Simulation summary

[r2SCAN+rVV10] amorphous La2Si2O7, one triplet O2 molecule, at one cell's bottleneck, centred 1.36 Å from the nearest atom of the undisturbed glass, closest contact O to O 2.51 Å, at the transition state (remark: a learned potential made the glass; bonds of the glass change; the search can miss sites where the gas takes an electron or reacts; a lower path may be missing): overall charge on the molecule by Bader partitioning = -0.26 e, spin moment on the molecule normalized to the free-molecule value = 0.85, molecular bond length = 1.257 Å, displacement of the most displaced atom of the amorphous host = 2.03 Å, glass strain energy = 1.60 eV, deformation energy E_def remaining after guest removal = 0.95 eV
[r2SCAN+rVV10] non-crystalline HfO2, one triplet O2 molecule, at one cell's bottleneck, in a ring of 4 Hf and 4 O atoms, centred 1.77 Å from the nearest atom of the undisturbed glass, closest contact O to O 2.09 Å, at the transition state (remark: a learned potential made the glass; the search can miss sites where the gas takes an electron or reacts; for the intact gas, which may also react with the glass; the gas is partly an ion, which semilocal DFT favours; some of the gas's spin passes to the glass; a lower path may be missing): overall charge on the molecule by Bader partitioning = -0.73 e, spin moment on the molecule normalized to the free-molecule value = 0.57, molecular bond length = 1.370 Å, displacement of the most displaced atom of the amorphous host = 0.80 Å, glass strain energy = 2.39 eV
[r2SCAN+rVV10] OSG network (SiCOH) of composition Si22C22O33H66 with as many CH3 groups as silicon atoms, one NO molecule, at the transition state in the bottleneck of one simulation cell, centered 1.91 Å from the nearest atom of the unperturbed glass, shortest contact O···H 2.50 Å (remark: the glass is a bond-switching model; the search can miss sites where the gas takes an electron or reacts; the top is approximate, as no saddle converged): overall charge on the molecule by Bader partitioning = -0.01 e, spin moment on the molecule normalized to the free-molecule value = 0.97, molecular bond length = 1.165 Å, displacement of the most displaced atom of the amorphous host = 1.18 Å, glass strain energy = 0.14 eV
[r2SCAN+rVV10] non-crystalline CaMgSi2O6, one H2 molecule, most stable site in a single supercell, center 2.13 Å from the nearest unperturbed host atom, shortest guest–host distance d(H–O) = 2.17 Å, static (remark: a learned potential made the glass; bonds of the glass change): overall charge on the molecule by Bader partitioning = -0.02 e, molecular bond length = 0.755 Å, displacement of the most displaced atom of the amorphous host = 0.61 Å, glass strain energy = 0.08 eV
[r2SCAN+rVV10] amorphous hydrogenated silicon carbonitride (a-SiCN:H) containing 21 at.% hydrogen (Si46N32C26H28 model), one H2O molecule, at one cell's bottleneck, in a ring of 10 Si, 6 C and 4 N atoms, centred 1.71 Å from the nearest atom of the undisturbed glass, closest contact H to H 1.60 Å, at the transition state (remark: the glass is a bond-switching model; for the intact gas, which may also react with the glass): overall charge on the molecule by Bader partitioning = -0.07 e, internuclear distance of the longest bond in the molecule = 0.983 Å, displacement of the most displaced atom of the amorphous host = 0.42 Å, glass strain energy = 0.21 eV
[r2SCAN+rVV10] non-crystalline TiSi2O6, one Cl2 molecule, at one cell's bottleneck, in a ring of 7 Si and 7 O atoms, centred 1.69 Å from the nearest atom of the undisturbed glass, closest contact Cl to O 2.75 Å, at the transition state (remark: a learned potential made the glass; for the intact gas, which may also react with the glass): overall charge on the molecule by Bader partitioning = -0.01 e, molecular bond length = 1.990 Å, displacement of the most displaced atom of the amorphous host = 1.10 Å, glass strain energy = 0.90 eV
[r2SCAN+rVV10] non-crystalline WO3, one H2 molecule, at the transition state in the bottleneck of one simulation cell, centered 3.45 Å from the nearest atom of the unperturbed glass, shortest contact H···O 3.09 Å (remark: a learned potential made the glass; its cells are open ones, with large voids; the top is approximate, as no saddle converged): overall charge on the molecule by Bader partitioning = 0.01 e, molecular bond length = 0.743 Å, displacement of the most displaced atom of the amorphous host = 0.03 Å, glass strain energy = 0.00 eV
[r2SCAN+rVV10] amorphous GeS2, one HCl molecule, at one cell's lowest site, centred 3.18 Å from the nearest atom of the undisturbed glass, closest contact H to S 2.30 Å, at rest (remark: a learned potential made the glass; for the intact gas, which may also react with the glass): overall charge on the molecule by Bader partitioning = -0.03 e, molecular bond length = 1.305 Å, displacement of the most displaced atom of the amorphous host = 0.20 Å, glass strain energy = 0.04 eV
[r2SCAN+rVV10] non-crystalline Hf2Si2O5N2, one H2 molecule, at one cell's bottleneck, in a ring of 3 Hf, 4 Si, 3 N and 4 O atoms, centred 1.86 Å from the nearest atom of the undisturbed glass, closest contact H to O 2.13 Å, at the transition state (remark: a learned potential made the glass): overall charge on the molecule by Bader partitioning = -0.02 e, molecular bond length = 0.739 Å, displacement of the most displaced atom of the amorphous host = 0.48 Å, glass strain energy = 0.26 eV